rutile titanium dioxide, vacancy-vacancy pair (VO–VTi), charge -1, spin 1/2, about C1 symmetry, nucleus: Ti with 6 O at 1.88 to 2.01 Å, 2.01 Å from the atom with the most spin by DD-PBE0 on HSE06 geometries (remark: this charge is never the stable one) => ⁴⁷Ti Fermi contact term a$_{iso}$ 3.22 MHz, dipolar hyperfine constant T for ⁴⁷Ti (A∥ = a$_{iso}$ + 2T) -0.19 MHz, e²qQ/h of ⁴⁷Ti 17.4 MHz, spin density integrated over the atom's Voronoi cell -0.030 electrons